Simulation summary

At the r2SCAN+rVV10 level, a single Sn adatom on Cu(111) (remark: this method missed its lab check on metal adatoms) shows an energy of adsorption from the free atom (negative for stable adsorption) of -3.612 eV.

According to rev-vdW-DF2, As in place of one Si atom in the top plane of the Si-terminated ZrSi2(021) surface (axes c < a < b) (remark: this method missed its lab check on pure metals) has a formation energy of substitutional As at the Si site relative to AsH3(g) − 3/2 H2(g) and Si(s) of -1.94 eV and an impurity segregation energy, E(this site) − E(same site type 5.6 Å deep) of -1.18 eV.